oxygen vacancy in amorphous gallium–zinc oxide (Ga:Zn atomic ratio 1:1) (independent structural model 6 with 162 atoms) was studied in hybrid DFT (HSE06) (remark: a learned potential made the glass; not checked against measurements; the RPA puts such levels lower in energy), where its CTL (+2/0) depth from the CBM, most stable site at each charge equals 0.34 eV. Within DFT (r2SCAN), O vacancy in a-InGaZnO4 (independent structural model 1 with 168 atoms) (remark: a learned potential made the glass; not checked against measurements; the RPA puts such levels lower in energy) is found to have a CTL (+2/0) depth from the CBM, most stable site at each charge of -0.36 eV. interstitial O in amorphous In-Ga oxide (In:Ga = 3:1) (at a site where it rests at charge 0 as a peroxide ion, with O bonded to In at 2.09 Å, In at 2.23 Å, and O bonded to In at 2.20 Å, In at 2.22 Å) was studied in HSE06 (relaxed in HSE06) (remark: a learned potential made the glass; not checked against measurements, and a related check on crystals missed; the RPA puts such levels lower in energy; one site in one model), where its (2−/0) thermodynamic transition level below the conduction band edge equals 0.53 eV. interstitial hydrogen in amorphous indium gallium oxide (In:Ga = 2:1) (independent structural model 1 with 180 atoms) was studied in hybrid DFT (HSE06) (remark: a learned potential made the glass; not checked against measurements; the RPA puts such levels lower in energy), where its Ec − E(+1/-1) between the ground-state sites of the two charge states (q = -1: hydride only) equals -1.22 eV and its CTL (+1/-1) depth from the CBM, most stable site at each charge equals -0.78 eV. Within DD-PBE0, nitrogen incorporated in place of oxygen in an amorphous In-Ga-O network (In-to-Ga ratio of 1 to 1) (original O-site coordination: 1 Ga + 2 In at 1.83, 2.09 and 2.10 Å, respectively) (remark: a learned potential made the glass; not checked against measurements, and a related check on crystals missed; one site in one model; includes a lasting rearrangement of the glass) is found to have a (−/+) thermodynamic transition level below the conduction band edge of 1.58 eV and a (−/+) thermodynamic transition level above the valence band edge of 1.87 eV. Within HISS, a single N-for-O substitution in an amorphous oxide with cation composition In:Ga:Zn = 3:1:1 (at the oxygen site bound to zinc at 1.91 and 1.94 Å and to indium at 2.10 Å before defect formation) (remark: a learned potential made the glass; not checked against measurements, and a related check on crystals missed; one site in one model; may include the glass's own relaxation; includes a lasting rearrangement of the glass) is found to have a (−/+) thermodynamic transition level below the conduction band edge of 1.04 eV and a (−/+) thermodynamic transition level above the valence band edge of 2.08 eV. Within HSE06 (relaxed in HSE06), a single N-for-O substitution in an amorphous oxide with cation composition In:Ga:Zn = 3:2:1 (O site, original bond lengths Ga–O 1.88 Å, Zn–O 1.98 Å, In–O 2.36 and 2.58 Å) (remark: a learned potential made the glass; not checked against measurements, and a related check on crystals missed; one site in one model) is found to have a (−/0) thermodynamic transition level below the conduction band edge of 1.14 eV and a (−/0) thermodynamic transition level above the valence band edge of 1.36 eV. V_O in amorphous In-Ga-Zn-O (In:Ga:Zn = 2:1:1 at. ratio) (independent structural model 1 with 171 atoms) was studied in HSE06 (relaxed in HSE06) (remark: a learned potential made the glass; not checked against measurements; the RPA puts such levels lower in energy; corrected for the glass's own relaxation), where its CTL (+2/0) depth from the CBM, most stable site at each charge equals -0.17 eV.